DFT results

Formula	Case	Method	Remark	Result
α-quartz SiO2(10-10) with 7.6 vicinal silanols per nm²	etch step (*O)3Si(OH) + HF(g) + NH3(g) → (*O)3SiF + H2O(g) + NH3(g) (HF replacing OH, with NH3 as the proton's relay), 1.31 nm² cell	rev-vdW-DF2//r²SCAN+rVV10	r2SCAN+rVV10 missed its lab check on barriers; a higher saddle may lie on the way; the saddle covers only a later part of the step; the saddle covers only part of the step	reverse barrier from the adsorbed products 0.64 eV
otherwise Cl-covered Si(001)-2×1	reaction BH3(g) → BH2* + H* (dissociative adsorption) at the two atoms of one dimer (bare Si and bare Si), 2.36 nm² cell	RPBE//r²SCAN+rVV10	r2SCAN+rVV10 missed its lab check on barriers; a higher saddle may lie on the way; the saddle covers only a later part of the step; the saddle covers only part of the step	reverse barrier height Eb,rev 0.06 eV